DFT results

Crystal  Symmetry  Case  Functional  Remark  Isotropic ⁶⁹Ga hyperfine coupling a [MHz]  Axial ⁶⁹Ga hyperfine coupling b (A∥ = a + 2b) [MHz]
β-gallium(III) oxide  C2/m  H_i–Ca_Ga pair, charge +1, spin 1/2, on the Ga site with 6 O at a mean 2.00 Å, about C1 symmetry, nucleus: Ga with 6 O at 1.94 to 2.07 Å, 2.07 Å from the atom with the most spin  PBEsol on HSE06 geometries  the isotropic part lacks core polarization  -37.3  -0.32
wurtzite gallium(III) nitride  -  Ge_Ga–Ca_Ga pair, charge +1, spin 1/2, about C1 symmetry, nucleus: Ga with 4 N at 1.92 to 1.96 Å, 1.96 Å from the atom with the most spin, the lower in isotropic coupling's size of 2 such  PBEsol on HSE06 geometries  the isotropic part lacks core polarization  -58.6  2.56
zinc blende gallium(III) arsenide  F-43m  Si_As–O_As pair, charge -1, spin 1/2, about C1 symmetry, nucleus: Ga with 4 As at 2.44 to 2.46 Å, 4.03 Å from the atom with the most spin  DD-PBE0 on HSE06 geometries  this charge is never the stable one; the isotropic part lacks core polarization  141  5.22
zinc-blende GaP  F-43m  Li on Ga's site, charge -1, spin 1/2, about C3v symmetry, nucleus: Ga with 4 P at 2.34 to 2.38 Å, 2.34 Å from the atom with the most spin, mean of 3 alike  HSE06 hybrid DFT  the isotropic part lacks core polarization  -53.5  2.50